Calculated properties

According to r2SCAN+rVV10 with HSE06 band edges, the tetragonal InGaAs2 (100) [zincblende (110)]/hexagonal InN (11-20) heterojunction has a valence band lineup (InGaAs2 measured from InN) of 1.23 eV and a conduction band lineup (InGaAs2 measured from InN) of 1.10 eV.
At the r2SCAN+rVV10 with HSE06 band edges level, the trigonal SnS2 (0001)/cubic BN (110) heterojunction shows a valence band lineup (SnS2 measured from BN) of 0.681 eV and a conduction band lineup (SnS2 measured from BN) of -2.83 eV.
At the r2SCAN+rVV10 with HSE06 band edges level, the B1 MgO (100)/orthorhombic LaOS (201) heterojunction shows a valence band lineup (MgO measured from LaOS) of -1.68 eV and a conduction band lineup (MgO measured from LaOS) of 2.49 eV.
At the r2SCAN+rVV10 with HSE06 band edges level, the cubic GaAs (110)/cubic BN (110) heterojunction, lattice match 2 shows a valence band lineup (GaAs measured from BN) of 2.63 eV and a conduction band lineup (GaAs measured from BN) of -1.86 eV.
According to r2SCAN+rVV10 with HSE06 band edges, the cubic SrS (100)/cubic CdS (100) heterojunction, lattice match 2 has a valence band lineup (SrS measured from CdS) of -0.0754 eV and a conduction band lineup (SrS measured from CdS) of 1.23 eV.
According to r2SCAN+rVV10 with HSE06 band edges, the orthorhombic CaTiO3 (010)/orthorhombic Y3TaO7 (010) heterojunction has a valence band lineup (CaTiO3 measured from Y3TaO7) of -0.482 eV and a conduction band lineup (CaTiO3 measured from Y3TaO7) of -1.62 eV.
According to r2SCAN+rVV10 with HSE06 band edges, the B1 KI (100)/triclinic HfZrO4 (001) [baddeleyite (001)] heterojunction has a valence band lineup (KI measured from HfZrO4) of 1.06 eV and a conduction band lineup (KI measured from HfZrO4) of 0.401 eV.
At the r2SCAN+rVV10 with HSE06 band edges level, F-43m CdTe(110) on P42/mnm SnO2(100) shows a valence band lineup (CdTe measured from SnO2) of 2.59 eV and a conduction band lineup (CdTe measured from SnO2) of 1.02 eV.
At the r2SCAN+rVV10 with HSE06 band edges level, the cubic KBr (100)/trigonal CaCd2Sb2 (10-11) heterojunction shows a valence band lineup (KBr measured from CaCd2Sb2) of -3.84 eV and a conduction band lineup (KBr measured from CaCd2Sb2) of 1.10 eV.
At the r2SCAN+rVV10 with HSE06 band edges level, the orthorhombic GeSe (001)/orthorhombic BaSiN2 (010) heterojunction shows a valence band lineup (GeSe measured from BaSiN2) of -0.722 eV and a conduction band lineup (GeSe measured from BaSiN2) of -3.53 eV.
At the r2SCAN+rVV10 with HSE06 band edges level, the cubic KCl (100)/cubic InSb (110) heterojunction shows a valence band lineup (KCl measured from InSb) of -3.76 eV and a conduction band lineup (KCl measured from InSb) of 2.74 eV.
According to r2SCAN+rVV10 with HSE06 band edges, Fm-3m KCl(100) on R-3m LiRhO2(0001) has a valence band lineup (KCl measured from LiRhO2) of -2.26 eV and a conduction band lineup (KCl measured from LiRhO2) of 0.956 eV.
At the r2SCAN+rVV10 with HSE06 band edges level, the tetragonal ZnF2 (110)/tetragonal BaS3 (100) heterojunction shows a valence band lineup (ZnF2 measured from BaS3) of -3.43 eV and a conduction band lineup (ZnF2 measured from BaS3) of 0.275 eV.
At the r2SCAN+rVV10 with HSE06 band edges level, the β-TeO3 (01-12)/rhombohedral Al2O3 (01-12) heterojunction shows a valence band lineup (TeO3 measured from Al2O3) of -0.0728 eV and a conduction band lineup (TeO3 measured from Al2O3) of -5.12 eV.
According to r2SCAN+rVV10 with HSE06 band edges, the hexagonal GaN (10-10)/orthorhombic AlGaN2 (010) [wurtzite (10-10)] heterojunction has a valence band lineup (GaN measured from AlGaN2) of 0.417 eV and a conduction band lineup (GaN measured from AlGaN2) of -0.773 eV.
According to r2SCAN+rVV10 with HSE06 band edges, I-42d CdSiAs2(110) on P-4m2 Si3Ge(210) [diamond structure (310)] has a valence band lineup (CdSiAs2 measured from Si3Ge) of -0.555 eV and a conduction band lineup (CdSiAs2 measured from Si3Ge) of 0.0735 eV.